Computed values

GFN1-xTB (tight binding) gives Ti2VC3 [I4/mmm, #139] an elastic stiffness constant C44 of 114.1 GPa and a Voigt-Reuss-Hill Poisson ratio ν_VRH of 0.292. PET-MAD-S 1.6 (machine-learned potential) predicts that AuCu2Sn3 [P-3m1] has an elastic stiffness constant C44 of 34.58 GPa, a Voigt-Reuss-Hill Poisson ratio ν_VRH of 0.348, a polycrystalline longitudinal sound velocity of 3.579 km s⁻¹, a polycrystalline transverse sound velocity of 1.726 km s⁻¹ and a θD from elastic constants of 212.7 K. SG4 gives Cs2InCl5 [I4mm, #107] an elastic stiffness constant C44 of 4.01 GPa, a Voigt-Reuss-Hill Poisson ratio ν_VRH of 0.302, a polycrystalline longitudinal sound velocity of 2.004 km s⁻¹, a polycrystalline transverse sound velocity of 1.067 km s⁻¹ and a θD from elastic constants of 106.7 K. PET-OMAD-S (machine-learned potential) predicts that Hf4NbC2N3 [I4mm, #107] has an elastic stiffness constant C44 of 124.2 GPa, a Voigt-Reuss-Hill Poisson ratio ν_VRH of 0.238, a polycrystalline longitudinal sound velocity of 6.114 km s⁻¹, a polycrystalline transverse sound velocity of 3.583 km s⁻¹ and a θD from elastic constants of 524.0 K. hybrid DFT (HSE06) gives Co3Zn [P-6m2, #187] an elastic stiffness constant C44 of 30.76 GPa and a largest on-site spin moment of 2.191 μ_B. PET-OMat-S (machine-learned potential) predicts that Mn2AgAl3 [P4/mmm, #123] has an elastic stiffness constant C44 of 62.45 GPa, a Voigt-Reuss-Hill Poisson ratio ν_VRH of 0.277, a polycrystalline longitudinal sound velocity of 5.927 km s⁻¹, a polycrystalline transverse sound velocity of 3.294 km s⁻¹ and a θD from elastic constants of 449.9 K. PET-OMat-S+D3(BJ) (machine-learned potential) gives Mg4MnSTe4 [I-4] an elastic stiffness constant C44 of 15.66 GPa, a Voigt-Reuss-Hill Poisson ratio ν_VRH of 0.394, a polycrystalline longitudinal sound velocity of 3.851 km s⁻¹, a polycrystalline transverse sound velocity of 1.611 km s⁻¹ and a θD from elastic constants of 174.7 K. PET-OMat-S (machine-learned potential) gives Pt3Ag2 [R-3m, #166] an elastic stiffness constant C44 of 32.62 GPa, a Voigt-Reuss-Hill Poisson ratio ν_VRH of 0.353, a polycrystalline longitudinal sound velocity of 3.871 km s⁻¹, a polycrystalline transverse sound velocity of 1.844 km s⁻¹ and a θD from elastic constants of 243.9 K. DFT (PBEsol) gives Au2ZnAt4 [I-42m, #121] an elastic stiffness constant C44 of 11.09 GPa and a polycrystalline longitudinal sound velocity of 1.786 km s⁻¹. DFT (PBEsol) gives MgZrPd2 [P4/mmm, #123] an elastic stiffness constant C44 of 47.25 GPa. MACE-MPA-0 (machine-learned potential) predicts that VTaNbC3 [I4mm, #107] has an elastic stiffness constant C44 of 153.6 GPa, a Voigt-Reuss-Hill Poisson ratio ν_VRH of 0.249, a polycrystalline longitudinal sound velocity of 7.825 km s⁻¹, a polycrystalline transverse sound velocity of 4.522 km s⁻¹ and a θD from elastic constants of 678.3 K. PET-OMat-S (machine-learned potential) gives Ta8Rh [I4/mmm, #139] an elastic stiffness constant C44 of 56.24 GPa, a max. Γ phonon freq. (computed cell) of 162.2 cm⁻¹, a Voigt-Reuss-Hill Poisson ratio ν_VRH of 0.375, a polycrystalline longitudinal sound velocity of 4.102 km s⁻¹, a polycrystalline transverse sound velocity of 1.835 km s⁻¹ and a θD from elastic constants of 236.4 K. PET-OMat-S (machine-learned potential) gives Ti4SnC2P [P-6m2, #187] an elastic stiffness constant C44 of 133.1 GPa, a Voigt-Reuss-Hill Poisson ratio ν_VRH of 0.207, a polycrystalline longitudinal sound velocity of 7.382 km s⁻¹, a polycrystalline transverse sound velocity of 4.487 km s⁻¹ and a θD from elastic constants of 614.9 K. PET-OMAD-S (machine-learned potential) gives CuZn2Al [I4/mmm] an elastic stiffness constant C44 of 13.49 GPa, a Voigt-Reuss-Hill Poisson ratio ν_VRH of 0.419, a polycrystalline longitudinal sound velocity of 4.534 km s⁻¹, a polycrystalline transverse sound velocity of 1.697 km s⁻¹ and a θD from elastic constants of 240.8 K. PET-OMAD-S (machine-learned potential) gives Pt4PdCu4 [I4/mmm, #139] an elastic stiffness constant C44 of 87.66 GPa, a Voigt-Reuss-Hill Poisson ratio ν_VRH of 0.365, a polycrystalline longitudinal sound velocity of 4.322 km s⁻¹, a polycrystalline transverse sound velocity of 1.994 km s⁻¹ and a θD from elastic constants of 281.1 K. MACE-MPA-0 (machine-learned potential) gives Sc4RhPd2Ga [R-3m] an elastic stiffness constant C44 of 35.05 GPa, a Voigt-Reuss-Hill Poisson ratio ν_VRH of 0.322, a polycrystalline longitudinal sound velocity of 4.770 km s⁻¹, a polycrystalline transverse sound velocity of 2.446 km s⁻¹ and a θD from elastic constants of 310.9 K.